DFT results

r²SCAN run on Ti2MoCu (P4/mmm) finished: formation energy = -0.14 eV/atom
r²SCAN run on orthorhombic LaO2 (Immm) finished: formation energy = -3.07 eV/atom
GGA-PBEsol run on tetragonal BaMgAgGe2 (I-4m2) finished: formation energy = -0.47 eV/atom
PET-OMat-S (machine-learned potential) run on monoclinic Na10CuAgAs4 (P2/m) finished: formation energy = -0.38 eV/atom
GGA-PBEsol run on orthorhombic ZrNiGe (Pnma) finished: formation energy = -0.87 eV/atom
LAK run on HfTiPd4 (Cmmm) (remark: doubtful: it includes the strain energy of another functional's geometry) finished: formation energy = -0.60 eV/atom
PET-OMat-S (machine-learned potential) run on Sr2Pd3ZnAl2Ga2 (I212121) finished: formation energy = -0.62 eV/atom
PET-OMAD-S (machine-learned potential) run on orthorhombic Zr2Ru3PdSi3 (Amm2) finished: formation energy = -0.82 eV/atom
HSE run on Rb8K4As3P (Imm2) finished: formation energy = -0.30 eV/atom
HSE run on zeta-Cu10Sn3 (P6_3/m) finished: formation energy = -0.05 eV/atom
rVV10 run on monoclinic Li5CaZn5Sn (Cm) (remark: doubtful: it includes the strain energy of another functional's geometry) finished: formation energy = -0.20 eV/atom
r²SCAN run on tetragonal Ag2CuSbTe4 (I-42m) finished: formation energy = -0.05 eV/atom
r²SCAN run on orthorhombic Sr3Cu2Ge3 (Cmcm) finished: formation energy = -0.50 eV/atom
GGA-PBEsol run on orthorhombic SnSi3O8 (Immm) finished: formation energy = -2.44 eV/atom
MACE-MPA-0 (machine-learned potential) run on tetragonal Ag7Cu3 (P4/mmm) finished: formation energy = 0.03 eV/atom
GGA-PBEsol run on monoclinic InAlBAs3 (Pm) finished: formation energy = 0.00 eV/atom
MACE-MPA-0 (machine-learned potential) run on monoclinic GdBiSO2 (Cm) finished: formation energy = -1.93 eV/atom
r2SCAN+SOC run on rhombohedral Nb2VWC3 (R3m) (remark: doubtful: it includes the strain energy of another functional's geometry) finished: formation energy = -0.40 eV/atom
PET-MAD-S 1.6 (machine-learned potential) run on rhombohedral Ir4Bi3SbSe4 (R3) finished: formation energy = -0.38 eV/atom
MACE-MPA-0 (machine-learned potential) run on monoclinic In4AsP3S4 (Cm) finished: formation energy = -0.26 eV/atom
vdW-DF-C09 run on rhombohedral Ta5WTiC7 (R3m) (remark: doubtful: it includes the strain energy of another functional's geometry) finished: formation energy = -0.67 eV/atom
HSE run on orthorhombic Au4Ag3 (Immm) (remark: doubtful: it includes the strain energy of another functional's geometry) finished: formation energy = -0.05 eV/atom
GGA-PBEsol run on triclinic CuTaVO6 (P1) (remark: not the ground state) finished: formation energy = -2.13 eV/atom
GGA-PBEsol run on triclinic Ga3AlP2SbAs (P1) finished: formation energy = -0.29 eV/atom